Simulation summary

With r²SCAN+rVV10, we obtain for K1 Na3 Pb4 Se4 Te2 (R$\bar{3}$m, rhombohedral) a compression modulus of 36 GPa.
Calculations on As4 Ca1 K4 Li2 Si1 (I$\bar{4}$2m, tetragonal) with r²SCAN yield a compression modulus of 26 GPa.